{"compound": "sapphire (Al2O3)", "system": "(F_O + V_O) complex, net spin 0 μB at charge +1 and 1 μB at charge 0, in a metastable form at charge +1", "method": "r²SCAN + one-dimensional multiphonon theory with HSE06 coupling", "remark": "from an extrapolated curve; such values missed their lab check badly, and real capture can be far faster", "direct multiphonon capture cross-section at 300 K (electron capture at charge +1) [cm²]": 1.4e-14}
{"compound": "diamond cubic Si", "space_group": "Fd-3m", "system": "(Al_Si + In_Si) complex, net spin 0 μB at charge 0 and 1 μB at charge -1", "method": "HISS + one-dimensional multiphonon theory with HSE06 coupling", "remark": "from an extrapolated curve; other routes probably dominate; such values missed their lab check badly, and real capture can be far faster", "direct multiphonon capture cross-section at 300 K (hole capture at charge -1) [cm²]": 7.9e-20}
{"compound": "monoclinic HfO2", "system": "(Lu_Hf + Lu_Hf) complex, net spin 1 μB at charge -1 and 0 μB at charge -2, in a metastable form at charge -2", "method": "r²SCAN + one-dimensional multiphonon theory with HSE06 coupling", "remark": "one charge is never the lowest (negative U); the pair isn't bound at some charges; the host also self-traps holes; from an extrapolated curve; near or past the s-wave limit, so it only shows fast capture; such values missed their lab check badly, and real capture can be far faster", "direct multiphonon capture cross-section at 300 K (hole capture at charge -2) [cm²]": 1.5e-12}
{"compound": "diamond-cubic Ge", "system": "(Ga_Ge + Ga_Ge) complex, net spin 1 μB at charge -1 and 0 μB at charge -2", "method": "HSE06 + one-dimensional multiphonon theory", "remark": "the pair isn't bound at some charges; the carrier changes its orbital on the way; from an extrapolated curve; other routes probably dominate; such values missed their lab check badly, and real capture can be far faster", "direct multiphonon capture cross-section at 300 K (electron capture at charge -1) [cm²]": 9.4e-20, "direct multiphonon capture cross-section at 150 K (electron capture at charge -1) [cm²]": 1e-21, "direct multiphonon capture cross-section at 450 K (electron capture at charge -1) [cm²]": 6.7e-19, "direct multiphonon capture coefficient at 300 K (electron capture at charge -1) [cm³/s]": 2.4e-12, "activation energy of the capture cross-section near 300 K (electron capture at charge -1) [eV]": 0.14}
{"compound": "ordered Hf0.5Zr0.5O2", "space_group": "Pc", "system": "(W_Hf + H_i) complex, net spin 2 μB at charge -1 and 1 μB at charge -2, in a metastable form at charge -2", "method": "DD-r²SCAN + one-dimensional multiphonon theory with HSE06 coupling", "remark": "such values missed their lab check badly, and real capture can be far faster", "direct multiphonon capture cross-section at 300 K (electron capture at charge -1) [cm²]": 3.3e-16}
{"compound": "tetragonal SrTiO3", "system": "Re_Ti center, net spin 2 μB at charge +1 and 3 μB at charge 0", "method": "DD-r²SCAN + one-dimensional multiphonon theory with HSE06 coupling", "remark": "the carrier changes its orbital on the way; depends on the cell's size; may include a distortion of the host itself; from an extrapolated curve; such values missed their lab check badly, and real capture can be far faster", "direct multiphonon capture cross-section at 300 K (hole capture at charge 0) [cm²]": 1.2e-21}
{"compound": "h-BN", "space_group": "P63/mmc", "system": "C_B center, net spin 0 μB at charge +1 and 1 μB at charge 0", "method": "r²SCAN + one-dimensional multiphonon theory with HSE06 coupling", "remark": "other routes probably dominate; such values missed their lab check badly, and real capture can be far faster", "direct multiphonon capture cross-section at 300 K (electron capture at charge +1) [cm²]": 1.1e-17, "direct multiphonon capture cross-section at 300 K (hole capture at charge 0) [cm²]": 6.1e-24}
{"compound": "4H-SiC", "system": "(Mg_Si + Ti_Si) complex, on the quasi-cubic site of Si and the quasi-cubic site of Si, net spin 2 μB at charge 0 and 1 μB at charge -1", "method": "r²SCAN + one-dimensional multiphonon theory with HSE06 coupling", "remark": "the spin is unsure; from an extrapolated curve; near or past the s-wave limit, so it only shows fast capture; depends on where the coupling is taken; such values missed their lab check badly, and real capture can be far faster", "direct multiphonon capture cross-section at 300 K (hole capture at charge -1) [cm²]": 7.7e-14}
{"compound": "zincblende GaAs", "space_group": "F-43m", "system": "Ag_Ga center, net spin 1 μB at charge -1 and 0 μB at charge -2", "method": "r²SCAN + one-dimensional multiphonon theory with HSE06 coupling", "remark": "from an extrapolated curve; other routes probably dominate; such values missed their lab check badly, and real capture can be far faster", "direct multiphonon capture cross-section at 300 K (hole capture at charge -2) [cm²]": 1.6e-20}
{"compound": "monoclinic ZrO2", "system": "Pd_Zr center, net spin 1 μB at charge -1 and 0 μB at charge -2, in a metastable form at charge -2", "method": "r²SCAN + one-dimensional multiphonon theory with HSE06 coupling", "remark": "a lower electronic state was found; such values missed their lab check badly, and real capture can be far faster", "direct multiphonon capture cross-section at 300 K (electron capture at charge -1) [cm²]": 9e-19}
{"compound": "wurtzite GaN", "space_group": "P63mc", "system": "(Ca_Ga + V_Ga) complex, net spin 2 μB at charge -2 and 1 μB at charge -3", "method": "r²SCAN + one-dimensional multiphonon theory with HSE06 coupling", "remark": "one charge is never the lowest (negative U); the pair isn't bound at some charges; from an extrapolated curve; other routes probably dominate; such values missed their lab check badly, and real capture can be far faster", "direct multiphonon capture cross-section at 300 K (hole capture at charge -3) [cm²]": 3.9e-21}
{"compound": "InGaZnO4", "space_group": "P2/m", "system": "(Li_Zn + N_O) complex, with its cations ordered, on the O site with 2 Ga + 2 Zn neighbours at a mean 2.03 Å, net spin 1 μB at charge +1 and 0 μB at charge 0", "method": "DD-r²SCAN + one-dimensional multiphonon theory with HSE06 coupling", "remark": "one charge is never the lowest (negative U); other routes probably dominate; such values missed their lab check badly, and real capture can be far faster", "direct multiphonon capture cross-section at 300 K (electron capture at charge +1) [cm²]": 1.3e-15}
{"compound": "beta-Ga2O3", "space_group": "C2/m", "system": "(N_O + V_Ga) complex, on the Ga site with 4 O neighbours at a mean 1.84 Å and the O site with 3 Ga neighbours at a mean 1.87 Å, net spin 0 μB at charge +2 and 1 μB at charge +1", "method": "r²SCAN + one-dimensional multiphonon theory with HSE06 coupling", "remark": "one charge is never the lowest (negative U); the same atoms are lower as another defect; it has rearranged away from the named sites; the host also self-traps holes; the repulsion is overstated; depends on where the coupling is taken; such values missed their lab check badly, and real capture can be far faster", "direct multiphonon capture cross-section at 300 K (hole capture at charge +1) [cm²]": 1.8e-20}
{"compound": "zinc-blende GaP", "space_group": "F-43m", "system": "interstitial Ga, net spin 1 μB at charge +2 and 0 μB at charge +1, in a metastable form at charge +1", "method": "r²SCAN + one-dimensional multiphonon theory with HSE06 coupling", "remark": "other routes probably dominate; such values missed their lab check badly, and real capture can be far faster", "direct multiphonon capture cross-section at 300 K (hole capture at charge +1) [cm²]": 1.5e-20}
{"compound": "tetragonal SnO", "system": "V_O center, net spin 1 μB at charge +1 and 0 μB at charge 0", "method": "HISS + one-dimensional multiphonon theory with HSE06 coupling", "remark": "one charge is never the lowest (negative U); such values missed their lab check badly, and real capture can be far faster", "direct multiphonon capture cross-section at 300 K (hole capture at charge 0) [cm²]": 2.9e-16}
{"compound": "sinoite (Si2N2O)", "system": "Cu_Si center, net spin 4 μB at charge +1 and 3 μB at charge 0", "method": "DD-r²SCAN + one-dimensional multiphonon theory with HSE06 coupling", "remark": "from an extrapolated curve; such values missed their lab check badly, and real capture can be far faster", "direct multiphonon capture cross-section at 300 K (hole capture at charge 0) [cm²]": 6e-16}
{"compound": "rutile GeO2", "space_group": "P42/mnm", "system": "Ag on Ge's site, net spin 1 μB at charge 0 and 2 μB at charge -1", "method": "r²SCAN + one-dimensional multiphonon theory with HSE06 coupling", "remark": "from an extrapolated curve; other routes probably dominate; depends on where the coupling is taken; such values missed their lab check badly, and real capture can be far faster", "direct multiphonon capture cross-section at 300 K (hole capture at charge -1) [cm²]": 2.8e-18}
{"compound": "2H-AlN", "system": "Ta_Al center, net spin 0 μB at charge +2 and 1 μB at charge +1", "method": "HISS + one-dimensional multiphonon theory with HSE06 coupling", "remark": "from an extrapolated curve; other routes probably dominate; such values missed their lab check badly, and real capture can be far faster", "direct multiphonon capture cross-section at 300 K (electron capture at charge +2) [cm²]": 4.4e-24}
{"compound": "diamond (C)", "system": "Ti_C center, net spin 0 μB at charge 0 and 1 μB at charge -1", "method": "HSE06 + one-dimensional multiphonon theory", "remark": "from an extrapolated curve; depends on where the coupling is taken; such values missed their lab check badly, and real capture can be far faster", "direct multiphonon capture cross-section at 300 K (electron capture at charge 0) [cm²]": 7.1e-17, "direct multiphonon capture cross-section at 150 K (electron capture at charge 0) [cm²]": 3.7e-17, "direct multiphonon capture cross-section at 450 K (electron capture at charge 0) [cm²]": 1.3e-16, "direct multiphonon capture coefficient at 300 K (electron capture at charge 0) [cm³/s]": 1.2e-09, "activation energy of the capture cross-section near 300 K (electron capture at charge 0) [eV]": 0.04}
{"compound": "zincite (ZnO)", "system": "P_O center, net spin 1 μB at charge +2 and 0 μB at charge +1", "method": "HISS + one-dimensional multiphonon theory with HSE06 coupling", "remark": "one charge is never the lowest (negative U); other routes probably dominate; such values missed their lab check badly, and real capture can be far faster", "direct multiphonon capture cross-section at 300 K (electron capture at charge +2) [cm²]": 2.2e-18}
{"compound": "2H-WS2", "system": "C_S center, net spin 0 μB at charge 0 and 1 μB at charge -1", "method": "HISS + one-dimensional multiphonon theory with HSE06 coupling", "remark": "from an extrapolated curve; other routes probably dominate; such values missed their lab check badly, and real capture can be far faster", "direct multiphonon capture cross-section at 300 K (electron capture at charge 0) [cm²]": 1.9e-24}
{"compound": "α-quartz SiO2", "system": "(F_O + V_O) complex, net spin 1 μB at charge 0 and 0 μB at charge -1, in a metastable form at charge -1", "method": "HSE06 + one-dimensional multiphonon theory", "remark": "such values missed their lab check badly, and real capture can be far faster", "direct multiphonon capture cross-section at 300 K (electron capture at charge 0) [cm²]": 3e-16, "direct multiphonon capture cross-section at 150 K (electron capture at charge 0) [cm²]": 4.1e-16, "direct multiphonon capture cross-section at 450 K (electron capture at charge 0) [cm²]": 2.4e-16, "direct multiphonon capture coefficient at 300 K (electron capture at charge 0) [cm³/s]": 5e-09, "activation energy of the capture cross-section near 300 K (electron capture at charge 0) [eV]": -0.01}
{"compound": "rutile TiO2", "space_group": "P42/mnm", "system": "Fe_Ti center, net spin 3 μB at charge +1 and 4 μB at charge 0", "method": "HISS + one-dimensional multiphonon theory with HSE06 coupling", "remark": "one charge is never the lowest (negative U); the spin is unsure; depends on the cell's size; the host also self-traps holes; other routes probably dominate; such values missed their lab check badly, and real capture can be far faster", "direct multiphonon capture cross-section at 300 K (hole capture at charge 0) [cm²]": 9.5e-19}
{"compound": "wurtzite BeO", "space_group": "P63mc", "system": "B on Be's site, net spin 1 μB at charge 0 and 0 μB at charge -1", "method": "HSE06 + one-dimensional multiphonon theory", "remark": "one charge is never the lowest (negative U); such values missed their lab check badly, and real capture can be far faster", "direct multiphonon capture cross-section at 300 K (electron capture at charge 0) [cm²]": 7.2e-15, "direct multiphonon capture cross-section at 150 K (electron capture at charge 0) [cm²]": 1e-14, "direct multiphonon capture cross-section at 450 K (electron capture at charge 0) [cm²]": 5.9e-15, "direct multiphonon capture coefficient at 300 K (electron capture at charge 0) [cm³/s]": 1.1e-07, "activation energy of the capture cross-section near 300 K (electron capture at charge 0) [eV]": -0.01}
{"compound": "bixbyite In2O3", "space_group": "Ia-3", "system": "Co on In's site, on the In site with 6 O neighbours at a mean 2.18 Å, net spin 3 μB at charge +1 and 4 μB at charge 0, in a metastable form at charge +1", "method": "HISS + one-dimensional multiphonon theory with HSE06 coupling", "remark": "other routes probably dominate; such values missed their lab check badly, and real capture can be far faster", "direct multiphonon capture cross-section at 300 K (electron capture at charge +1) [cm²]": 8.3e-20}
{"compound": "cubic Y2O3", "space_group": "Ia-3", "system": "Ni_Y center, on the Y site with 6 O neighbours at a mean 2.28 Å, net spin 1 μB at charge 0 and 2 μB at charge -1", "method": "DD-r²SCAN + one-dimensional multiphonon theory with HSE06 coupling", "remark": "the carrier changes its orbital on the way; the host also self-traps holes; from an extrapolated curve; such values missed their lab check badly, and real capture can be far faster", "direct multiphonon capture cross-section at 300 K (hole capture at charge -1) [cm²]": 1.7e-15}